Calculated properties

With LDA on r2SCAN+rVV10 geometries, we obtain for (001)-oriented polar orthorhombic ZrO$_{2}$ (space group Pca2_1) between short-circuited boron-terminated TiB$_{2}$(0001) electrodes (8 cation layers thick, AlB$_{2}$-type TiB$_{2}$ strained to match the film, abrupt interfaces, single domain, polarization referenced to cubic fluorite) (remark: the same calculation in HSE06 missed its lab check) an E$_{C}$ − E$_{F}$ at the interface that the polarisation points away from of 1.29 eV, an electron barrier Φ$_{e}$ at the interface with positive bound polarization charge of 1.91 eV, a Φ$_{p}$ (P pointing away from the interface) of 2.56 eV and a p-type Schottky barrier with polarisation pointing towards the interface of 1.94 eV. With r²SCAN, we obtain for an O atom (bonded to 2 Ga and 1 Zn; 1.44 Å from the defect) at interstitial H (charge -1; as a hydroxyl; nearest metals Ga at 2.3 Å, Ga at 2.4 Å, Ga at 2.6 Å, Ga at 2.7 Å and Zn at 3.1 Å) in amorphous gallium zinc oxide with an atomic Ga:Zn ratio of 5:1 (remark: such values missed their lab check; a learned potential made the glass; metals trap two of the electrons) a ¹⁷O quadrupole coupling constant (C_Q) of -6.12 MHz and an electric field gradient asymmetry parameter of 0.24. Calculations on a Ni atom (in C10H10Ni; bonded to 8 C) of reacted NiCp2 (inserted into a surface Si-Si bond) on silicon (100) surface (2×1) whose dimers each carry one hydrogen atom and one OH group, with all the groups on the same side of the row (adsorption density 0.85 nm⁻²) with PBEsol ΔSCF on r2SCAN+rVV10 geometries (remark: its lab check passed, but had no case like this; the surface is metastable, as it has a lower form; its calibration, in a metal, may not carry over; other products may be lower; less sure for a transition metal in a compound) yield a Ni 2p3/2 binding energy (referenced to the vacuum level of the adsorbate-free surface, calibrated to one measured line) of 858.05 eV. Calculations on t-phase Hf$_{0.5}$Zr$_{0.5}$O$_{2}$ (space group P42/nmc) with 3.12 cation% Sr and 3.12 cation% W (zero stress, one Hf$_{15}$Zr$_{15}$SrWO$_{64}$ special quasirandom structure (SQS)) with PBEsol (remark: not checked against measurements) yield an ε$_{∞}$ (mean) of 5.37. With LAK on r2SCAN geometries, we obtain for a metal with a share of the trapped electrons at interstitial H (charge -1; with two electrons trapped on metals) in amorphous gallium zinc oxide with an atomic Ga:Zn ratio of 2:1 (remark: such values missed their lab check; a learned potential made the glass; some sites may ionize in a larger cell; some sites aren't minima in HSE06; most sites include a lasting rearrangement of the glass) a magnitude of the ⁶⁷Zn quadrupole coupling constant C_Q, averaged over 21 sites where the metal is Zn of 24.2 MHz, a ⁶⁷Zn NMR quadrupolar coupling magnitude abs(C_Q), lowest of 21 Zn sites of 11.8 MHz, an unsigned ⁶⁷Zn QCC (C_Q), max. over 21 Zn sites of 45.0 MHz, a variability (1 SD) in the magnitude of the ⁶⁷Zn QCC (C_Q) across 21 Zn-occupied sites of 10.3 MHz, a mean abs(C_Q) of ⁶⁷Zn over 3 sites coordinated by 2 O of 38.7 MHz and a mean abs(C_Q) of ⁶⁷Zn over 18 sites coordinated by 3 O of 21.8 MHz. Calculations on an extra nickel atom in sp² amorphous BN (total charge +2, E$_{F}$ halfway between the band edges, sample mean over cells with the metal at each cell's lowest-energy site) with r2SCAN+rVV10 on r2SCAN geometries (remark: not checked against measurements; the glass is a bond-switching model; the glass settled further in some cells) yield a solution energy referenced to bulk Ni of 2.48 eV and an E$_{sol}$ (ref. free Ni atom) of -2.37 eV. With HSE06, we obtain for the Br interstitial (Br$_{\mathrm{i}}$) in hexagonal GeO$_{2}$ (in the lowest-lying minimum on its diffusion path) (remark: a rival form or path lies close; not checked against measurements) a lowest eigenvalue of the elastic dipole tensor in charge state -1, with the Fermi level at the VBM (positive for lattice expansion) of 6.7 eV, an intermediate principal value of the force dipole tensor (elastic dipole, positive for dilation of the crystal) in the -1 charge state, E$_{F}$ at the valence band top of 9.1 eV and a P$_{max}$(q = -1, E$_{F}$ = E$_{VBM}$), largest eigenvalue of the elastic dipole tensor (positive = expansion) of 11.5 eV. With PBE0-D3(BJ)//ωB97X-D3(BJ), we obtain for gaseous WCl5(NHtBu) (name: (tert-butylamido)pentachlorotungsten) (remark: not checked against measurements; the ion is at best metastable) an IE_ad of 8.63 eV. With PBEsol on HSE06 geometries, we obtain for Nb on Al's site in alpha-Al2O3 (R-3c) (charge 0, spin 1, about C3 symmetry, nucleus: Nb with 6 O at 2.04 to 2.13 Å, part of the defect and with the most spin) (remark: transition-metal guests' couplings missed their lab check; much of the isotropic part may be the PAW potential's error; the PAW potential put a test molecule's isotropic part far off; the orbital term is left out, and may be large) a ⁹³Nb Fermi contact hyperfine coupling a$_{iso}$ of -154 MHz. Calculations on the aqueous cleavage of the In-P bond of In(OH)2(H2O)-PH2 (a cluster model of InP) by water (1 further explicit water, in pure water, hydrolysis) with DLPNO-CCSD(T)/CBS//B3LYP-D4 plus ωB97M-V/SMD solvation (remark: this method missed its lab check; includes the metal's uptake of water; the metal may hold too few waters) yield a Gibbs free energy of the product complex relative to the separated reactants at 25 °C of 34.6 kJ/mol. Calculations on B on P's site in InAl3P4 (P-43m) (an ordered alloy, in the growth that favours it most, with chemical potentials relative to the elements of -0.25 eV for B and -0.76 eV for P) with r2SCAN with HSE06 band edges (remark: not converged with the cell's size; the defect may not keep this charge in a larger cell; not checked against measurements) yield an energy of formation for net charge +2 with the electron chemical potential at the VBM of 3.94 eV. Calculations on the gas-phase reaction (EtCp)Rh(CO)₂ + N$_{2}$H$_{4}$ → Rh(NH$_{2}$NH)(CO)$_{2}$ + EtCpH (EtCpH: 1-ethylcyclopentadiene) with PBE0-D3(BJ)//ωB97X-D3(BJ) (remark: the same calculation in ωB97M-V missed its lab check on transition metals' reaction enthalpies) yield a reaction enthalpy ΔH$_{r}$ (298 K) of 90.5 kJ/mol.